Calculated properties

At the PET-MAD-S 1.6+D3(BJ) (machine-learned potential) level, rhombohedral MgI2 (R-3m, No. 166) shows a lowest optical phonon at the zone centre (negative if imaginary) of 65.57 cm⁻¹.
According to r2SCAN meta-GGA, YAgO (P4/nmm) (on the lattice of LaAgO) has a lowest optical phonon at the zone centre (negative if imaginary) of 11.27 cm⁻¹.
According to PET-OMat-S+D3(BJ) (machine-learned potential), β-SeO2 (-0.8% biaxial strain parallel to (001)) has a lowest optical phonon at the zone centre (negative if imaginary) of 31.54 cm⁻¹.
At the PET-OMAD-S (machine-learned potential) level, AgSO4 (P-1) shows a lowest optical phonon at the zone centre (negative if imaginary) of 62.16 cm⁻¹.
At the PET-MAD-S 1.6 (machine-learned potential) level, trigonal B3PAsSb (P3m1, No. 156) shows a lowest optical phonon at the zone centre (negative if imaginary) of 101.2 cm⁻¹, a mean lattice thermal conductivity at 300 K of 185.5 W/(m K), a lattice thermal conductivity across the c axis at 300 K of 229.3 W/(m K), a lattice thermal conductivity along the c axis at 300 K of 97.79 W/(m K) and a mean lattice thermal conductivity at 300 K with a single isotope of each element of 214.8 W/(m K).
According to DFT (PBEsol), tetragonal InNiPd (P4/nmm, No. 129) (using the PdNiGe cell parameters) has a lowest optical phonon at the zone centre (negative if imaginary) of 64.78 cm⁻¹.
According to HSE06 hybrid DFT, orthorhombic AlRuTaTi (Pmmm, No. 47) has a lowest optical phonon at the zone centre (negative if imaginary) of 130.8 cm⁻¹.
At the r2SCAN meta-GGA level, tetragonal MgCa2BaO (P4/mmm, No. 123) (using the BaSr2MgO cell parameters) shows a lowest optical phonon at the zone centre (negative if imaginary) of -125.3 cm⁻¹.
According to DFT-LDA, tetragonal MgS (P4_2/mnm, No. 136) has a lowest optical phonon at the zone centre (negative if imaginary) of 38.44 cm⁻¹.
According to DFT (PBEsol), tetragonal NbScGe (P4/nmm, No. 129) has a lowest optical phonon at the zone centre (negative if imaginary) of 123.3 cm⁻¹.
At the PET-OMat-S (machine-learned potential) level, Ni3Ge (P63/mmc) (-1.2% uniaxial strain along [1-100]) shows a lowest optical phonon at the zone centre (negative if imaginary) of 52.65 cm⁻¹.
According to HISS, CsK2TlCl4 (P2/m) has a lowest optical phonon at the zone centre (negative if imaginary) of 31.30 cm⁻¹.